Calculated properties

- amorphous SiO₂ slab bearing 4.1 OH per square nanometer of surface, band of the antisymmetric C-H stretch of CH3 bonded to C (5 modes per cell) at the reacting site before the step O-H* + O-Hf(NEtMe)3* → (O)2Hf(NEtMe)2* + HNEtMe (earlier: Hf(NEtMe)4 binds at O-H and loses NEtMe as HNEtMe), cell area 1.5 nm²: DFT-PBEsol (remark: not checked against measurements; one small patch, and a learned potential made the glass) per-cell infrared absorption intensity for light polarized normal to the surface 19 km/mol
- otherwise H-covered Si(110), band of the bend of SiH bonded to three Si (mixed with the rock of BH2 bonded to Si; 7 modes per cell) at the reacting site after the step BH3(g) → BH2* + H* (at two bonded surface atoms (bare Si and bare Si)), 1.3 nm² cell: DFT-PBEsol (remark: not checked against measurements; the product may have lower forms; rough, from few k-points) IR intensity per cell summed over both in-plane directions 1700 km/mol